With r2SCAN+rVV10 with HSE06 band edges, we obtain for a film of orthorhombic Sb2Se3(100) on hexagonal ZnS(10-10) [4H polytype] a VBM of Sb2Se3 relative to ZnS of 0.46 eV and a CBM of Sb2Se3 relative to ZnS of -1.64 eV.
With r2SCAN+rVV10 with HSE06 band edges, we obtain for P42/mnm Bi2MgO6(110) on Fm-3m Li2S(110) a VBM of Bi2MgO6 relative to Li2S of -0.53 eV and a CBM of Bi2MgO6 relative to Li2S of -3.78 eV.